When As substituting for S (2-fold site) in SrB2S4 [R-3] (1 in 24) is calculated with DFT-PBEsol, the unit cell dimension a is 8.613 Å, the c-axis lattice parameter is 21.30 Å, the average distance from the dopant site to its 2 nearest neighbors is 1.999 Å and the lattice volume change on a per-atom basis is -0.398 %.

When Hf2SnS4Se2 [Cm] is calculated with HSE06+D3, the unit cell dimension a is 14.01 Å, the cell parameter along the b axis is 3.663 Å, the c-axis lattice parameter is 8.900 Å, the crystal density is 5.783 g/cm3, the mean nearest-neighbor separation is 2.541 Å and the lattice angle β of the conventional cell is 106.7 deg.

We ran DFT-r2SCAN on ordered Ga₁.₅Al₁.₅N₂P [P3m1, #156] and found that its unit cell dimension a is 3.352 Å and its c-axis lattice parameter is 16.72 Å.

We ran DFT-HSE06 on HfSi2C3 [Imm2] and found that its unit cell dimension a is 3.206 Å, its cell parameter along the b axis is 9.866 Å, its c-axis lattice parameter is 4.552 Å, its crystal density is 6.243 g/cm3, its mean nearest-neighbor separation is 1.926 Å and its minimum distance between any two atoms is 1.880 Å.

We ran DFT-PBEsol on a gadolinium-on-titanium substitution in TiN (substituted fraction x = 1/16) and found that its unit cell dimension a is 4.252 Å, its average distance from the dopant site to its 6 nearest neighbors is 2.240 Å and its lattice volume change on a per-atom basis is 3.500 %.

We ran DFT-HSE06 on Ta substituting for Mg (site 1 of 2) in Mg2SiO4 [P-3m1] (1 in 8) and found that its unit cell dimension a is 6.057 Å, its c-axis lattice parameter is 4.743 Å, its average distance from the dopant site to its 6 nearest neighbors is 2.276 Å and its lattice volume change on a per-atom basis is 3.040 %.

When NbW₃Mo₈ [Cmmm, #65] is calculated with DFT-r2SCAN, the unit cell dimension a is 4.480 Å, the cell parameter along the b axis is 9.482 Å, the c-axis lattice parameter is 8.973 Å, the crystal density is 12.30 g/cm3, the mean nearest-neighbor separation is 2.729 Å and the minimum distance between any two atoms is 2.721 Å.

We ran DFT-HSE06 on C substituting for O (4-fold site) in post-perovskite MgGeO3 [Cmcm] (1 in 30) and found that its unit cell dimension a is 2.811 Å, its cell parameter along the b axis is 9.357 Å, its c-axis lattice parameter is 6.977 Å, its average distance from the dopant site to its 4 nearest neighbors is 2.103 Å and its lattice volume change on a per-atom basis is 1.198 %.

We ran DFT-r2SCAN on Ta₃Ge₂ [P4/mbm, #127] and found that its unit cell dimension a is 6.821 Å and its c-axis lattice parameter is 3.540 Å.

We ran DFT-r2SCAN on a palladium-on-copper substitution in chalcopyrite CuBSe₂ (doped with 10% palladium) and found that its unit cell dimension a is 5.325 Å, its c-axis lattice parameter is 9.601 Å, its average distance from the dopant site to its 4 nearest neighbors is 2.461 Å and its lattice volume change on a per-atom basis is 0.700 %.

When YScAu₂Ge₂ [P3m1, #156] is calculated with DFT-r2SCAN, the unit cell dimension a is 4.374 Å and the c-axis lattice parameter is 7.158 Å.

When a titanium-on-scandium substitution (site 3 of 3) in ordered Sc₀.₇₅In₀.₂₅N [Cmmm, #65] (substituted fraction x = 1/12) is calculated with DFT-r2SCAN, the unit cell dimension a is 6.389 Å, the cell parameter along the b axis is 12.80 Å, the c-axis lattice parameter is 4.526 Å, the average distance from the dopant site to its 6 nearest neighbors is 2.185 Å and the lattice volume change on a per-atom basis is -1.207 %.

We ran r2SCAN+D3(BJ) on a chlorine-on-sulfur substitution in SiSSe [P-1, #2] (substituted fraction x = 1/12) and found that its unit cell dimension a is 6.189 Å, its cell parameter along the b axis is 6.832 Å, its c-axis lattice parameter is 7.623 Å, its average distance from the dopant site to its 2 nearest neighbors is 2.583 Å and its lattice volume change on a per-atom basis is 2.363 %.

We ran DFT-r2SCAN on CrFe₅Ni₆ [C2/m, #12] and found that its unit cell dimension a is 12.33 Å, its cell parameter along the b axis is 5.034 Å and its c-axis lattice parameter is 4.365 Å.

We ran DFT-r2SCAN on a zinc-on-manganese substitution in Heusler Co₂MnGa [Fm-3m, #225] (substituted fraction x = 1/8) and found that its unit cell dimension a is 5.698 Å, its average distance from the dopant site to its 8 nearest neighbors is 2.443 Å and its lattice volume change on a per-atom basis is 0.982 %.

We ran DFT-r2SCAN on Y2NBi [P4/nmm] and found that its unit cell dimension a is 4.546 Å, its c-axis lattice parameter is 9.066 Å, its crystal density is 7.103 g/cm3, its mean nearest-neighbor separation is 2.502 Å and its minimum distance between any two atoms is 2.207 Å.